- AlNi₂Lu₂ (No. 71): r²SCAN + Boltzmann transport (remark: this method missed its lab check) electrical resistivity due to phonon scattering at 373 K, current along a 13.6 μΩ-cm, phonon-limited electrical resistivity along b at 373 K 56.9 μΩ-cm, c-axis phonon-limited resistivity at 373 K 29.1 μΩ-cm, direction-averaged phonon-limited resistivity at 373 K 23.9 μΩ-cm